DFT results

Q: What does rVV10 give for a sheet of monoclinic Sb2STe2 (#10) (3-layer)?
A: The electron affinity is 4.8 eV.

Task: estimate the HSE06 hybrid DFT result for the orthorhombic Tl2Cu2SnSe4 (110) surface (#42) (12.0 Å slab).
Answer: electron affinity 4.4 eV

Q: What does HSE06 hybrid DFT give for the orthorhombic CsRbTlSb (010) surface (#44) (9.3 Å slab)?
A: The electron affinity is 1.9 eV.

Task: estimate the r2SCAN meta-GGA result for the (010) surface of Sn2GeSi (Pm) (10.6 Å film, hydrogen-capped).
Answer: electron affinity 3.5 eV

Q: What does rev-vdW-DF2 give for the trigonal TlCdSbBr6 (11-20) surface (#149) (10.7 Å slab)?
A: The electron affinity is 4.0 eV.

Task: estimate the DFT (PBEsol) result for the rhombohedral ZnInAsTe (11-20) surface (#160) (10.7 Å slab).
Answer: electron affinity 4.2 eV

Task: estimate the EV93 result for the (100) surface of Pb4SnSSe4 (I4/m) (19.1 Å film).
Answer: electron affinity 3.0 eV

Task: estimate the SCAN result for the monoclinic AcLaS4 (010) surface (#8) (10.3 Å slab).
Answer: electron affinity 2.7 eV

Q: What does HSE12 give for the monoclinic LaTl5Te4 (100) surface (#12) (9.9 Å slab)?
A: The electron affinity is 2.4 eV.

Task: estimate the mTASK result for the orthorhombic CaAs2 (010) surface (#62) (9.4 Å slab).
Answer: electron affinity 2.1 eV

Task: estimate the rVV10 result for a sheet of monoclinic ScSb5Se3Te6 (#8) (2-layer) (remark: doubtful).
Answer: electron affinity 4.9 eV

Q: What does HSE06 hybrid DFT give for the monoclinic Ba6PtS5 (010) surface (#12) (6.7 Å slab)?
A: The electron affinity is 2.3 eV.

Task: estimate the TASK result for a (10-10) film of cadmium monoxide (CdO) (t ≈ 13 Å, outermost O atoms replaced with S).
Answer: electron affinity 5.3 eV

Q: What does r2SCAN+D3(BJ)-ATM give for a sheet of trigonal HfP2O6F2 (#164) (thickness 1 layer)?
A: The electron affinity is 2.7 eV.

Task: estimate the r2SCAN meta-GGA result for the monoclinic ordered Pb2CdS1.5Se1.5 (010) surface (#12) (18.5 Å slab).
Answer: electron affinity 3.7 eV

Task: estimate the r2SCAN+D3(BJ)-ATM result for the orthorhombic KCuS (001) surface (#62) (6.2 Å slab).
Answer: electron affinity 1.1 eV